Calculated properties

## layered hexagonal (held flat) AlN with Ca on 8.33% of the cation sites and Zr on 8.33% of the cation sites, clamped to the wurtzite phase's (0001) plane at -2% biaxial strain, one quasi-random Al40Ca4Zr4N48 cell
DFT (PBEsol) results
remark: not checked against measurements
energy relative to the wz film: 465.0 meV per formula unit